First-principles data

HSE06 gives a defect pair of silicon at the hafnium position and an oxygen monovacancy (Si_Hf–V_O) in hafnia (Pca2_1, No. 29) (charge -1, spin 1/2, on the O site with 3 Hf at a mean 2.10 Å, about C1 symmetry, nucleus: Hf with 6 O at 2.00 to 2.29 Å, 3.28 Å from the atom with the most spin) (remark: the electron may be partly the host's own; the isotropic part lacks core polarization) a hafnium-177 hyperfine interaction tensor eigenvalue closest to zero of 35.8 MHz, an intermediate-magnitude principal value of the ¹⁷⁷Hf hyperfine tensor of 37.3 MHz and a ¹⁷⁷Hf A-tensor eigenvalue of largest magnitude of 47.9 MHz.